Formula & Case & Method & Expectation value of S² (0.9 Å apart) & Expectation value of S² (1 Å apart) & Expectation value of S² (1.1 Å apart) & Expectation value of S² (1.2 Å apart) & Expectation value of S² (1.3 Å apart) & Expectation value of S² (1.4 Å apart) \\
\hline
an isolated pair of neutral Ag and Pt atoms & lowest electronic state found, spin-unrestricted & scalar-relativistic r²SCAN & 0.76 & 0.76 & 8.76 & 2.09 & 1.10 & 0.78 \\